Calculated properties

Crystal  System  Functional  Remark  Result
TiN(001)/amorphous HfO₂/TiN(001)  O atom (bonded to 3 Hf at 2.01 to 2.20 Å; 3.1 Å from the defect's centre; 4.3 Å into the amorphous HfO2 from the electrode's outer plane) at interstitial N (2.2 Å into the amorphous HfO2 from the electrode's outer plane) in a stack  r2SCAN ΔSCF  atoms' shifts narrowly missed their lab check; one small model of the interface; the stack has a lower, rebuilt form; includes a wider rearrangement of the stack; the oxide's binding energies are probably too high  O 1s BE (vs. EF, calibrated to one measured line) 530.44 eV
bare monoclinic HfO2(001)  surface O atom (bonded to Hf, and to N of the adsorbate; 0.4 Å above the adsorbate-free surface's top heavy atom; one of 2 alike) beside reacted NF3 (split into N (on O) and 3 × F (on Hf)), coverage 0.95 per nm²  HSE06 ΔSCF on r2SCAN+rVV10 geometries  its lab check passed, but had no case like this; the surface is metastable, as it has a lower form; other products may be lower; less sure, as electrons probably drifted into a level that the hole pulls down  O 1s binding energy (referenced to the vacuum level of the adsorbate-free surface, calibrated to one measured line) 538.65 eV; O 1s CLS relative to the substrate component 2.60 eV
clean amorphous Al₂O₃ surface  surface O atom (bonded to 2 Al, and to W of the adsorbate; 0.1 Å above the adsorbate-free surface's top heavy atom) beside reacted WF6 (split into F5W (on Al and O) and F (on Al)), coverage 0.90 per nm²  r2SCAN ΔSCF on r2SCAN+rVV10 geometries  its lab check passed, but had no case like this; one small patch, and a learned potential made the glass; other products may be lower  O 1s binding energy (referenced to the vacuum level of the adsorbate-free surface, calibrated to one measured line) 537.65 eV; O 1s CLS relative to the substrate component 0.78 eV; ΔBE_initial(O 1s) vs. substrate peak 0.97 eV; relaxation contribution to the O 1s chemical shift with respect to the substrate peak -0.19 eV
(101) surface of α-cristobalite SiO₂ with a single-silanol density of 4.9 nm⁻²  surface O atom (bonded to H and Si, and to Al of the adsorbate; 0.1 Å above the adsorbate-free surface's top heavy atom) beside intact adsorbed Al(NEt2)3, coverage 0.61 per nm²  r2SCAN ΔSCF on r2SCAN+rVV10 geometries  its lab check passed, but had no case like this; at best metastable, as a reacted form is lower  O 1s binding energy (referenced to the vacuum level of the adsorbate-free surface, calibrated to one measured line) 539.56 eV; O 1s CLS relative to the substrate component 1.59 eV; ΔBE_initial(O 1s) vs. substrate peak 1.61 eV; relaxation contribution to the O 1s chemical shift with respect to the substrate peak -0.02 eV
clean (010)-oriented NiSi surface (Pnma convention, b shorter than a and c)  O atom (bonded to C and Ti, and to Ni of the surface) of intact adsorbed Ti(OiPr)4, coverage 0.44 per nm²  PBEsol ΔSCF on r2SCAN+rVV10 geometries  its lab check passed, but had no case like this; the thin slab distorts; the surface is metastable, as it has a lower form; partly dissociated, with a bond stretched by over 18%  O 1s binding energy (referenced to the Fermi level, calibrated to one measured line) 531.55 eV
germanium (100) surface (2×1) whose dimers each carry one hydrogen atom and one OH group, with all the groups on the same side of the row  surface O atom (bonded to 2 H; donating an H bond to Cl, donating an H bond to O; 0.4 Å below the adsorbate-free surface's top heavy atom) beside reacted HCl (split into Cl (on Ge) and H2O (with OH from the slab, with no bond to the surface)), coverage 0.78 per nm²  PBEsol ΔSCF on r2SCAN+rVV10 geometries  other products may be lower  O 1s binding energy (referenced to the vacuum level of the adsorbate-free surface, calibrated to one measured line) 536.70 eV
pristine (110) facet of rutile-type TiO₂  O atom (in CHO2; bonded to C, and to Ti of the surface; one of 2 alike) of reacted HCOOH (split into CHO2 (on Ti) and H (on O)), coverage 0.87 per nm²  HSE06 ΔSCF on r2SCAN+rVV10 geometries  other products may be lower  O 1s binding energy (referenced to the vacuum level of the adsorbate-free surface, calibrated to one measured line) 538.12 eV; O 1s CLS relative to the substrate component 1.98 eV
amorphous InGaZnO₄ surface with OH at an areal density of 6.9 nm⁻²  O atom (in C7H12NOZr; bonded to H and Zr) of the adsorbed product of the step O-Zr(C5H5)(NMe2)2* + H2O → O-Zr(C5H5)(NMe2)(OH)* + HNMe2 (earlier: ZrCp(NMe2)3 binds at O-H and loses NMe2 as HNMe2), coverage 0.86 per nm²  r2SCAN ΔSCF on r2SCAN+rVV10 geometries  its lab check passed, but had no case like this; one small patch, and a learned potential made the glass; the surface is metastable, as it has a lower form; the product may have lower forms  O 1s binding energy (referenced to the vacuum level of the adsorbate-free surface, calibrated to one measured line) 535.70 eV; O 1s CLS relative to the substrate component 1.15 eV; ΔBE_initial(O 1s) vs. substrate peak -0.17 eV; relaxation contribution to the O 1s chemical shift with respect to the substrate peak 1.32 eV
hydroxylated hexagonal La2O3(0001), with 10.0 OH per nm²  surface O atom (bonded to 5 La; 3.3 Å below the adsorbate-free surface's top heavy atom; one of 2 alike) beside reacted H2S (split into SH (on La) and H (on O)), coverage 0.83 per nm²  HSE06 ΔSCF on r2SCAN+rVV10 geometries  its lab check passed, but had no case like this; one of several forms of this termination; the surface is metastable, as it has a lower form; other products may be lower; a little less sure, as it converged slowly  O 1s binding energy (referenced to the vacuum level of the adsorbate-free surface, calibrated to one measured line) 531.79 eV
hydroxylated w-ZnO(0001) with a bridging OH coverage of 5.6 nm⁻²  surface O atom (bonded to Zn, and to Si of the adsorbate; accepting an H bond from O; 0.7 Å above the adsorbate-free surface's top heavy atom) beside reacted Si2Cl6 (split into Cl5Si2 (on O) and Cl (on Zn)), coverage 0.92 per nm²  r2SCAN ΔSCF on r2SCAN+rVV10 geometries  its lab check passed, but had no case like this; the slab has an unscreened polarization field; the slab's own field lowers the top's lines by roughly 0.2 eV against the substrate's; other products may be lower  O 1s binding energy (referenced to the vacuum level of the adsorbate-free surface, calibrated to one measured line) 534.18 eV; O 1s CLS relative to the substrate component 0.90 eV; ΔBE_initial(O 1s) vs. substrate peak 0.16 eV
bare (111) slab of bixbyite-phase In₂O₃  surface O atom (bonded to 3 In, and to Hf of the adsorbate; 0.2 Å below the adsorbate-free surface's top heavy atom; one of 3 alike) beside reacted HfCl4 (split into Cl3Hf (on In and O) and Cl (on In)), coverage 0.56 per nm²  PBEsol ΔSCF on r2SCAN+rVV10 geometries  its lab check passed, but had no case like this; other products may be lower  O 1s binding energy (referenced to the vacuum level of the adsorbate-free surface, calibrated to one measured line) 535.47 eV; O 1s CLS relative to the substrate component 0.36 eV
Ir(111), with a quarter layer of O in fcc hollows (2×2)  surface O atom (bonded to 3 Ir, and to Ge of the adsorbate; 0.1 Å above the adsorbate-free surface's top heavy atom) beside intact adsorbed GeCl4, coverage 0.98 per nm²  r2SCAN ΔSCF on r2SCAN+rVV10 geometries  its lab check passed, but had no case like this; at best metastable, as a reacted form is lower  O 1s binding energy (referenced to the Fermi level, calibrated to one measured line) 530.64 eV
clean (0001) surface of titanium  O atom (in C5H7O; bonded to C, and to 3 Ti of the surface) of reacted acetylacetone (enol) (split into C5H7O (on Ti), O (on Ti) and H (on Ti)), coverage 0.84 per nm²  RPBE ΔSCF on r2SCAN+rVV10 geometries  its lab check passed, but had no case like this; other products may be lower  O 1s binding energy (referenced to the Fermi level, calibrated to one measured line) 531.61 eV
pristine MgO(100)  surface O atom (bonded to 5 Mg, and to Si of the adsorbate; 0.2 Å above the adsorbate-free surface's top heavy atom) beside intact adsorbed Si(OEt)4, coverage 0.71 per nm²  HSE06 ΔSCF on r2SCAN+rVV10 geometries  its lab check passed, but had no case like this  O 1s binding energy (referenced to the vacuum level of the adsorbate-free surface, calibrated to one measured line) 535.53 eV; O 1s CLS relative to the substrate component 1.84 eV
OH-terminated m-ZrO₂(-111) (4.5 bridging OH nm⁻²)  surface O atom (bonded to H and Zr, and to Al of the adsorbate; 0.2 Å above the adsorbate-free surface's top heavy atom) beside intact adsorbed AlMe2Cl, coverage 0.75 per nm²  PBEsol ΔSCF on r2SCAN+rVV10 geometries  its lab check passed, but had no case like this; partly dissociated, with a bond stretched by over 18%; a bond of the surface opens  O 1s binding energy (referenced to the vacuum level of the adsorbate-free surface, calibrated to one measured line) 536.44 eV; O 1s CLS relative to the substrate component 1.61 eV
clean (0001) surface of cobalt  O atom (in C5MoO5; bonded to C, and to Co of the surface; one of 2 alike) of the adsorbed product of the step Mo(CO)6 → Mo(CO)5* + CO*, coverage 1.19 per nm²  RPBE ΔSCF on r2SCAN+rVV10 geometries  its lab check passed, but had no case like this; the product may have lower forms  O 1s binding energy (referenced to the Fermi level, calibrated to one measured line) 530.93 eV
bare bixbyite Y2O3(111)  surface O atom (bonded to H and 3 Y; 0.2 Å above the adsorbate-free surface's top heavy atom) beside reacted HCl (split into Cl (on Y) and H (on O)), coverage 0.52 per nm²  HSE06 ΔSCF on r2SCAN+rVV10 geometries  its lab check passed, but had no case like this; other products may be lower  O 1s binding energy (referenced to the vacuum level of the adsorbate-free surface, calibrated to one measured line) 536.42 eV; O 1s CLS relative to the substrate component 2.67 eV
amorphous Al₂O₃ film with W(110) top and bottom electrodes and 6.2 × 10¹⁴ cm⁻² of extra oxygen  O atom (bonded to 3 Al at 1.78 to 1.92 Å; 2.5 Å from the defect's centre; 3.7 Å into the amorphous Al2O3 from the electrode's outer plane) at an O vacancy (1.4 Å outside the electrode's outer plane) in a stack  r2SCAN ΔSCF  atoms' shifts narrowly missed their lab check; one small model of the interface; the stack has a lower, rebuilt form; the oxide's binding energies are probably too high  O 1s BE (vs. EF, calibrated to one measured line) 532.03 eV